DFT results

According to SCAN0, half-Heusler CoZrAs has a computed minimum direct band gap of 3.800 eV.
At the SCAN+rVV10 level, OsAgCsO4 (I-4) (at the lattice parameters of CsNaOsO4) shows a computed minimum direct band gap of 0.925 eV.
At the TPSSh level, Al8NP7 (P-4m2) shows a computed minimum direct band gap of 1.593 eV.
At the SG4 level, ordered Mg0.2Cd0.2Zn0.6S (R3m) shows a computed minimum direct band gap of 1.765 eV.
At the r²SCAN level, Pb3BaSe4 (Cmmm) shows a computed minimum direct band gap of 1.146 eV.
At the r²SCAN level, ordered AlP0.2As0.4Sb0.4 (R3m) shows a computed minimum direct band gap of 1.043 eV.
According to HSE, Cd3BeS4 (I-42m) has a computed minimum direct band gap of 2.738 eV.
At the rSCAN level, ordered Cs0.5K0.5CdAs (P4mm) shows a computed minimum direct band gap of 0.604 eV.
At the DD-RSH-CAM level, BaMg2P2 (P-3m1) shows a computed minimum direct band gap of 2.545 eV.
At the GW (G0W0 from r2SCAN) level, SnCdAg2STe3 (Cm) (-2% uniaxial deformation along [010]) shows a computed minimum direct band gap of 0.545 eV.
According to r²SCAN, wurtzite CdSe (P63mc) (-1% biaxial strain in the (10-10) plane) has a computed minimum direct band gap of 1.105 eV. In experiments on unstrained CdSe (hexagonal, P63mc), the band gap is 1.74 eV.
According to GGA-PBEsol, ordered In0.5Al0.5N (R-3m) ((0001) biaxial strain, ε_∥ = +3.6%, ε_⊥ = 0) has a computed minimum direct band gap of 1.658 eV. Measurements on In0.5Al0.5N (alloy, wurtzite, P63mc) find an optical gap of 2.56 eV (film, sputtered on sapphire, degenerate n-type 10^20-10^21 cm-3, Burstein-Moss shifted).
At the HISS level, KClF6 (R-3) (+2.25% strain along [11-20], no Poisson relaxation) shows a computed minimum direct band gap of 4.898 eV.
According to SOGGA11, MgCdHg2Se4 (I-42m) has a computed minimum direct band gap of 1.136 eV.
At the HSE level, chalcopyrite zinc tin nitride (at p = 2.5 GPa) shows a computed minimum direct band gap of 1.282 eV.
According to DD-RSH-CAM, rock salt zinc monoxide (Fm-3m) (-0.75% (110) biaxial strain) has a computed minimum direct band gap of 4.638 eV. When unstrained ZnO (P63mc) is measured, the band gap is 3.37 eV (300 K).